Formula, Symmetry, Case, Functional, Calculated bandgap [eV]
TiZrN2O, Cm, at 20 GPa, HSE06 hybrid DFT, 2.38